Simulation summary

Q: What does r2SCAN meta-GGA give for Ba2AlGaSn2H2 [No. 156] (superlattice, 2/2 stacking)?
A: The hole conductivity effective mass (directional harmonic mean) is 0.135 m0.

Q: What does DFT (PBEsol) give for c-boron arsenide?
A: The hole conductivity effective mass (directional harmonic mean) is 0.233 m0 and the median optical excitation energy is 5.535 eV.

Q: What does r2SCAN meta-GGA give for TlAgS [No. 129]?
A: The hole conductivity effective mass (directional harmonic mean) is 0.681 m0 and the median optical excitation energy is 3.580 eV.

Q: What does r2SCAN meta-GGA give for AgGaSeS [No. 25] (superlattice, 1/1 stacking) (remark: doubtful)?
A: The hole conductivity effective mass (directional harmonic mean) is 0.264 m0.